First-principles data

Calculations on a substitutional H impurity at the C site in beta-SiC (charge state +1, H relaxed off-center, resembling an interstitial–vacancy pair) with PBEsol (remark: from a small supercell, whose images affect the defect strongly) yield a distance r(H–Si) to the 2 nearest Si atoms adjacent to H or to its site before relaxation of 1.65 Å, a k_stretch(H–Si) for the 2 nearest Si neighbouring H or its starting site of 2.3 eV/Å², a distance r(H–Si) to the 3rd–4th nearest Si (counting atoms neighbouring H or its initial position) of 2.64 Å and a H–Si bond-stretching force constant (3rd to 4th closest Si atoms among the neighbours of H and of its original site) of 0.8 eV/Å².
Calculations on a substitutional H impurity at the N site in β-Si3N4 (threefold-axis N (2c) replaced by H, charge-neutral, relaxed away from the ideal substitutional position) with r2SCAN yield an interatomic distance between H and the closest of the silicon atoms neighboring it or its unrelaxed position of 1.42 Å, a hydrogen–silicon separation (2nd closest Si atom neighbouring H or its initial position) of 2.04 Å, a H–Si distance for the 3rd nearest Si atom among the neighbors of H and of its initial site of 2.14 Å, an interatomic distance between H and the closest of the nitrogen atoms neighboring it or its unrelaxed position of 2.40 Å and a hydrogen–nitrogen separation (2nd–3rd closest N atoms neighbouring H or its initial position) of 2.48 Å.